Calculated properties

the aqueous cleavage of the Si-F bond of Si(OH)3-F by HO2⁻ (keeping its O-O bond), 3 further explicit waters, etchant at 1 mol/L, associative path by B3LYP-D4/C-PCM (remark: this method missed its lab check) -> Gibbs free energy increase at 25 °C between the two points that define the ωB97M-V barrier 40.3 kJ/mol
amorphous-phase InGaZnO4, O atom (neighbours Ga at 1.91 Å (which has 4 O), Ga at 1.96 Å (5 O), Ga at 1.97 Å (3 O), In at 2.47 Å (6 O); 3.25 Å from the defect) at an O vacancy (charge 0; the missing O was bonded to 1 Ga and 3 Zn; nearest metals Ga at 1.5 Å, Zn at 1.5 Å, Zn at 2.6 Å, Zn at 2.7 Å and Ga at 3.6 Å) by HSE06 ΔSCF on r²SCAN geometries (remark: not checked against measurements; a learned potential made the glass) -> ΔBE(O 1s) relative to the O mean in the defect-free film 0.11 eV
a-Ga-Zn-O (cation ratio Ga:Zn = 1:2), Ga atom (bonded to 4 O; 3.54 Å from the defect) at an O vacancy (charge +2; the missing O was bonded to 2 Ga and 2 Zn; nearest metals Ga at 2.1 Å, Zn at 2.4 Å, Zn at 2.8 Å, Ga at 3.0 Å and Zn at 3.4 Å) by DFT-r2SCAN (remark: such values missed their lab check; a learned potential made the glass; includes a lasting rearrangement of the glass) -> quadrupole interaction constant C_Q of the ⁷¹Ga nucleus 17.9 MHz, quadrupolar asymmetry 0.72
a-Si3N4 with an areal density of 4.3 per nm² for NH2 and 4.3 per nm² for NH, reaction N-H* + SiH2(NEt2)2 → N-SiH(NEt2)2* + H2 (SiH2(NEt2)2 = bis(diethylamino)silane), lateral cell area 2.33 nm², under 10 Pa of gas by transition-state theory on HSE06-D3(BJ)//r²SCAN+rVV10 (remark: r2SCAN+rVV10 missed its lab check on sticking probabilities; its edge-sharing tetrahedra may be unusually reactive; one patch of a glass that a learned potential made; the slab has a lower form; with estimated vibrations) -> decadic logarithm of the rate coefficient in s⁻¹ for reaction out of the adsorbed state at 250 °C -0.3
Pt in Fm-3m, free-standing 0.44 nm diameter [100] nanowire, 4 atoms per repeat by DFT-PBEsol (remark: not checked against measurements) -> excess energy with respect to bulk at 0 K 2.306 eV/atom, excess energy normalized by the nominal surface area at 0 K 2.72 J/m^2
amorphous SiO2 with 4.1 OH/nm², reaction O-H* + O-WF5* → (O)2WF4* + HF (later ligand exchange; following O-H* + WF6 → O-WF5* + HF; the grafted W is bonded to one O of the surface), 1.45 nm² surface cell by transition-state theory on ωB97M-V//r²SCAN+rVV10 (remark: r2SCAN+rVV10 missed its lab check on barriers; one patch of a glass that a learned potential made) -> log10 of the rate constant in s⁻¹ at 100 °C -1.8, log10 of the rate constant in s⁻¹ at 200 °C 0.8, log10 of the rate constant in s⁻¹ at 300 °C 2.5, log10 of the rate constant in s⁻¹ at 400 °C 3.6
hydrogenated amorphous silicon nitride (SiN:H) with 20% H (modelled as Si44N62H26), reaction Si-N + H2S → Si-SH + H-N of one molecule with one Si-N bond, at one 1.79 Å bond picked for a low transition state, for a low product and as typical, with the attacked Si bonded to 1 H and 3 N, and the leaving N to 1 H and 2 Si at angles of 109° and 136° to the bond by transition-state theory on r²SCAN+rVV10 (remark: not checked against measurements; the glass is a bond-switching model; includes a lasting rearrangement of the glass; no tunnelling or back reaction) -> log10(r/s⁻¹) for the per-bond rate r at 400 °C and an equilibrium gas pressure of 1 bar 3.4, log10(r/s⁻¹) for the per-bond rate r at 900 °C and an equilibrium gas pressure of 1 bar 4.1
clean W(110), reaction Mo(cht)(CO)3 → Mo(cht)(CO)2* + CO* (Mo(cht)(CO)3 = tricarbonyl(cycloheptatriene)molybdenum) at a full inhibitor layer of 3-hexyne (bound by hexyne → C6H9* + ½ H2; 3.4 per nm²), 1.48 nm² supercell by r²SCAN+rVV10 (remark: an unconfirmed saddle) -> Bader charge of the reacting W atom at the transition state 0.31 e, Bader charge of the reacting Mo atom at the transition state 1.29 e, Bader charge of the reacting C atom at the transition state 1.16 e
CHCHCHCH(a) → CHCHCHC(a) + H(a) on the Ru(0001) facet by harmonic transition-state theory on RPBE//rev-vdW-DF2 -> log10 k_fwd (s⁻¹) at 200 °C 11.4, log10 k_fwd (s⁻¹) at 300 °C 11.8, log10 k_fwd (s⁻¹) at 400 °C 12.0, common logarithm of the rate constant of the back reaction in s⁻¹ per site, at 300 °C and unit coverages 8.1
third transition state in the aqueous cleavage of the B-O bond of B(OH)F-OSi(OH)3 (a cluster model of borosilicate glass) by H3PO4, 3 further explicit waters, etchant at 1 mol/L, associative path; at this point: B-O breaks by B3LYP-D4/C-PCM -> B–O distance to the leaving group 2.081 Å, magnitude of the imaginary vibrational frequency 123 cm^-1
0°-aligned SnSe2-on-HfSe2 heterobilayer in the AbC AbC registry, anion positions in capital letters, lowest plane first, strained to remove the lattice mismatch by HSE06 on r²SCAN+rVV10 geometries (remark: not checked against measurements) -> energy of the valence band top at the Gamma point measured from the vacuum level above -6.228 eV, layer 1 character of the valence-band maximum (bottom layer = 1) 98 %, layer 2 character of the valence-band maximum (bottom layer = 1) 2 %, CBM at M vs. vacuum (top surface) -5.060 eV, contribution of layer 1 from the bottom to the conduction band minimum 31 %, contribution of layer 2 from the bottom to the conduction band minimum 69 %
unsupported 6-cation-layer (001) slab cleaved from ferroelectric o-ZrO2 (Pca21), c as the polar axis, each termination takes up 4 H2O per cell of area 27 Å², terminations named for their as-cleaved polarity by r²SCAN on r²SCAN+rVV10 geometries (remark: not checked against measurements) -> E(parent bulk) − E(monoclinic P21/c bulk) 50.0 meV per cation
Ca-doped m-ZrO2 (P21/c), 3.12 cat% Ca, with 1.56% compensating O vacancies, coherent with the (001) plane of the polar phase at -3% biaxial strain, in its own most stable orientation, one SQS supercell (Zr31CaO63) by r²SCAN+rVV10 -> monoclinic angle β 97.4 °, V per cation 33.75 Å^3, half the trace of the in-plane stress tensor (tensile positive) -13.9 GPa
ZrF4 (bulk) in C2/c, etch reaction ZrF4(s) + 4 C2H6(g) → Zr(C2H5)4(g) + 4 HF(g) by ωB97M-V//r²SCAN+rVV10 (remark: only r2SCAN+rVV10 has a lab check's verdict) -> ΔE_overall per atom removed 12.81 eV
amorphous indium gallium zinc oxide with an atomic ratio of In:Ga:Zn = 10:1:1, O atom (bonded to 3 In and 1 Zn at 2.13 to 2.24 Å), melt-quench model no. 2, without defects by DFT-r2SCAN (remark: such values missed their lab check; a learned potential made the glass) -> ¹⁷O NMR quadrupolar coupling parameter C_Q 1.42 MHz, quadrupolar asymmetry 0.30
vitreous Zr2Al2O7, reaction Al-O + H2O → Al-OH + H-O of one molecule with one Al-O bond, min. found across such bonds by r²SCAN on r²SCAN+rVV10 geometries (remark: the same calculation in r2SCAN+rVV10 missed its lab check on reaction energies; a learned potential made the glass; the search is unsure in glasses with a metal; the attacked bond doesn't fully break) -> reaction energy relative to the gas-phase molecule and the pristine glass (negative = exothermic) -0.60 eV